When an ordered alloy formed by replacing 1 out of every 16 Ge atoms with Mg in Ge (germanium) (Fd-3m) (cell formula Ge15Mg, SG F-43m, charge 0, shear plane (111), shear direction [11-2], other σij = 0) is calculated with GGA-PBEsol, the true shear stress (at 1.4% shear strain) is 0.31 GPa, the true shear stress (at 3.5% shear strain) is 0.76 GPa, the true shear stress (at 7% shear strain) is 1.49 GPa, the true shear stress (at 10.5% shear strain) is 2.18 GPa, the true shear stress (at 14% shear strain) is 2.74 GPa and the true shear stress (at 17.5% shear strain) is 3.14 GPa.